Computed values

Formula, System, Method, Remark, Arrhenius activation energy of molecular desorption (250 °C) [eV], Log10 of the rate constant of molecular desorption in s⁻¹ (150 °C), Log10 of the rate constant of molecular desorption in s⁻¹ (250 °C), Log10 of the rate constant of molecular desorption in s⁻¹ (350 °C)
a-SiO2 with a surface OH coverage of 4.1 per nm², "(benzene)(1,3-cyclohexadiene)ruthenium adsorbed on a full inhibitor layer of bis(dimethylamino)dimethylsilane (bound by SiMe2(NMe2)2 + H* → SiC4H12N* + C2H7N; 2.1 per nm²), 1.45 nm² cell", transition-state theory on ωB97M-V//r²SCAN+rVV10, not checked against measurements; one patch of a glass that a learned potential made; the slab has a lower form; with estimated vibrations, 0.83, 8.0, 10.0, 11.2